First-principles data

Task: estimate the dielectric-dependent r2SCAN hybrid on r2SCAN geometries result for Ga on Si's site at the Si core of the Frank partial of vacancy type in SiC (P63mc) (4H polytype, Burgers vector 1/4[0001], line along ⟨11-20⟩, fault plane (0001), lowest core structure found, one defect per 12.3 Å of line) (remark: the same calculation in r2SCAN missed its lab check in Si; the clean core has a lower form, which was corrected for).
Answer: defect–dislocation binding energy at midgap EF, q = 0 at the core and q = -1 in the bulk, positive for attraction 1.08 eV

Task: estimate the HSE06 on r2SCAN geometries result for Ru_Si at the perfect screw dislocation in silicon (Fd3̄m, No. 227) (Burgers vector 1/2⟨110⟩, line along ⟨110⟩, core structure: glide set, reconstructed with a double period, one defect per 15.4 Å of line) (remark: the same calculation in r2SCAN missed its lab check).
Answer: dislocation binding energy for a Fermi level 0.22 eV above the valence band maximum, positive if attractive 0.31 eV and dislocation binding energy for a Fermi level 0.95 eV above the valence band maximum, positive if attractive 0.87 eV